Calculated properties

reaction MoOCl4(g) + 2 HCHO(g) → Mo(s) + CO2(g) + CO(g) + 4 HCl(g) / CCSD(T) with measured sublimation enthalpies / heat of reaction at 298 K (ΔH) -1.29 eV
the reaction Ru(C6H6)(chd)(g) + 5 H2(g) → Ru(s) + 6 C2H4(g), chd: 1,3-cyclohexadiene / ωB97M(2) with measured sublimation enthalpies (remark: the same calculation in ωB97M-V missed its lab check) / heat of reaction at 298 K (ΔH) 1.09 eV